DFT results

We ran OFR2 on MnPdCo3Ni3 (space group Pm) (remark: doubtful: it includes the strain energy of another functional's geometry) and found that its formation energy from the elements is 0.05 eV per atom.
We ran PET-OMat-S (machine-learned potential) on ordered Sr0.5Ca0.5Mg2Ag (space group Pmm2) and found that its formation energy from the elements is -0.18 eV per atom.
We ran DFT (PBEsol) on CuAgB2S4 (space group I-4) and found that its formation energy from the elements is -0.33 eV per atom.
When Nb3WMo2 (space group Imma) is calculated with PET-OMAD-S (machine-learned potential), the formation energy from the elements is -0.08 eV per atom.
When PdTl2F6 (space group Fm-3m) is calculated with DFT (PBEsol), the formation energy from the elements is -1.60 eV per atom.
When FrKScAgCl6 (space group F-43m) is calculated with r2SCAN meta-GGA, the formation energy from the elements is -2.03 eV per atom.
When NbV7B8 (space group C2) is calculated with r2SCAN+D3(BJ) (remark: doubtful: it includes the strain energy of another functional's geometry), the formation energy from the elements is -0.89 eV per atom.
We ran HSE06 hybrid DFT on SrMgH4 (space group Cmc21) and found that its formation energy from the elements is -0.43 eV per atom.
We ran DFT (PBEsol) on ordered Mg0.75Zn0.25O (space group Imm2) and found that its formation energy from the elements is -2.38 eV per atom.
When an isolated sheet of In4Ga2Te3Se3 (space group Cm) (layer number N = 1) is calculated with rVV10, the formation energy from the elements is -0.30 eV per atom.
We ran r2SCAN+rVV10 on Ba3FeSn2O9 (space group P-3m1) (remark: doubtful: it includes the strain energy of another functional's geometry) and found that its formation energy from the elements is -2.44 eV per atom.
When In5SnSb2AsTe (space group P1) is calculated with r2SCAN meta-GGA, the formation energy from the elements is -0.26 eV per atom.
We ran SevenNet-0 (machine-learned potential) on Ti4Fe4Co3IrIn4 (space group P-43m) and found that its formation energy from the elements is -0.26 eV per atom.
When C15 LaCo2 (space group Fd-3m) is calculated with r2SCAN meta-GGA, the formation energy from the elements is 0.08 eV per atom.
We ran MACE-MPA-0 (machine-learned potential) on Ag2CuSnTe4 (space group I-42m) and found that its formation energy from the elements is -0.15 eV per atom.
When TiNb2N3 (space group P-6m2) is calculated with r2SCAN meta-GGA, the formation energy from the elements is -1.53 eV per atom.
When Nb2VMo (space group Fm-3m) is calculated with SevenNet-0 (machine-learned potential), the formation energy from the elements is -0.07 eV per atom.
When KRhTe2 (space group R3m) is calculated with SevenNet-l3i5 (machine-learned potential), the formation energy from the elements is -0.63 eV per atom.
We ran HSE06 hybrid DFT on GaAl2BP4 (space group P3m1) and found that its formation energy from the elements is -0.39 eV per atom.
We ran PET-OMAD-S (machine-learned potential) on Hf2CS (space group R3m) and found that its formation energy from the elements is -1.41 eV per atom.
We ran BLYP on Ba4Ta2O9 (space group P63/m) (remark: doubtful: it includes the strain energy of another functional's geometry) and found that its formation energy from the elements is -3.14 eV per atom.
When ordered BeGe0.5Si0.5As2 (space group I-4) is calculated with MACE-MPA-0+D3(BJ) (machine-learned potential), the formation energy from the elements is -0.17 eV per atom.
When Mo2MnV2Co (space group C2/m) is calculated with r2SCAN meta-GGA (remark: doubtful: the reference from which the result counts may be unsound), the formation energy from the elements is 0.06 eV per atom.
When Zr2MoGe2 (space group P4/mbm) is calculated with r2SCAN meta-GGA, the formation energy from the elements is -0.75 eV per atom.